{"compound": "La₂Hf₂O₅Se₂", "space_group": "#139", "method": "OFR2", "photon energy at which the absorption coefficient reaches 10 μm⁻¹ [eV]": 3.531, "R at 589 nm [%]": 19.69, "real part of the complex refractive index at 589 nm": 2.595, "imaginary refractive index (589 nm)": 0.003, "real part of the complex refractive index at 193 nm": 2.532, "imaginary refractive index (193 nm)": 1.780}
{"compound": "HfMn2Zn3", "space_group": "P4/mmm", "method": "DFT (r2SCAN)", "remark": "not the ground state", "volume per atom [Å^3/atom]": 15}
{"compound": "CrMn₂Pt", "space_group": "#225", "method": "DFT (r2SCAN)", "remark": "doubtful: the run may have ended in a false, metastable or unconverged electronic or spin state", "net spin moment [μB per atom]": 3.0}
{"compound": "V₂IrNi₂Si₄", "space_group": "#156", "method": "PBEsol+DMFT", "largest long-lived d-shell local moment in the paramagnetic state [Bohr magnetons]": 0.783, "instantaneous d-shell moment (maximum over sites) [Bohr magnetons]": 2.088, "mass enhancement m*/m": 1.596}